Computed values

Calculations on ordered Ge1.5Si1.5N4 [Pm, No. 6] ((100) plane strained biaxially by -0.5%) with GGA-PBEsol yield a longest N–neighbour distance in the first coordination sphere of 1.853 Å and an out-of-plane strain ε⊥ for the (100) orientation of 0.418 %.

With GGA-PBE, we obtain for GeSi5N8 [Pm] (-2% uniaxial strain along [100]) a longest N–neighbour distance in the first coordination sphere of 1.839 Å and a strain averaged over the two transverse directions of 0.546 %.

With GGA-PBEsol, we obtain for Hf2Zr3Ti3N8 (hafnium zirconium titanium nitride) [P2/m, No. 10] ((001) plane strained biaxially by -3%) a longest N–neighbour distance in the first coordination sphere of 2.326 Å and an out-of-plane strain ε⊥ for the (001) orientation of 1.237 %.

Calculations on GeSi2N4 [Pm, No. 6] (+0.5% [100] uniaxial strain) with GGA-PBE yield a longest N–neighbour distance in the first coordination sphere of 1.865 Å and a strain averaged over the two transverse directions of -0.138 %.

Calculations on Ta3CN2 [Amm2, No. 38] (+0.75% [010] uniaxial strain) with GGA-PBEsol yield a longest N–neighbour distance in the first coordination sphere of 2.188 Å and a strain averaged over the two transverse directions of -0.197 %.

Calculations on YScGa2N4 (yttrium scandium gallium nitride) [Cm, No. 8] (6 GPa) with GGA-PBE yield a longest N–neighbour distance in the first coordination sphere of 2.318 Å and a dilatation ΔV/V of -3.849 %.

Calculations on HfZrN [Cmmm] with r2SCAN meta-GGA yield a longest N–neighbour distance in the first coordination sphere of 2.269 Å.

With GGA-PBEsol, we obtain for Sc2AlN3 (scandium aluminum nitride) [C2/m, No. 12] (-4.5% [100] uniaxial strain) a longest N–neighbour distance in the first coordination sphere of 2.282 Å and a strain averaged over the two transverse directions of 0.966 %.